First-principles data

[r2SCAN+rVV10//rev-vdW-DF2] NH2 adsorbed on Sc/Si-terminated ScSi(010) (axes c < a < b) (remark: the same calculation in rev-vdW-DF2 missed its lab check): formation energy referenced to gas-phase NH₃ and H₂ = -1.45 eV
[RPBE + transition-state theory with a kT/h prefactor] •Si≡O_3 centre near the polar-face 4H-SiC/SiO₂ interface, 4.6 Å into the amorphous SiO2 from interface 1, the Si face, (0001), of 4H-SiC against SiO2, total charge 0, reaction: Si• + H2S → Si-SH + H (remark: one path at one site in one model; no saddle lies above both ends; not checked against measurements): log10 of the ZPE-corrected forward rate constant in s⁻¹ at 125 °C = 9.5, log10 of the ZPE-corrected forward rate constant in s⁻¹ at 400 °C = 11.1